First-principles data

According to SCAN+rVV10, In₃GaSbPAs₂ (Cm, #8) has a calculated band gap E_g of 0.0 eV.